Simulation summary

[PBEsol] Au₄In₄SnSb₃ (Amm2) (remark: doubtful): ΔE_mix vs. Amm2 AuInSn and Amm2 AuInSb = 2.145 meV/atom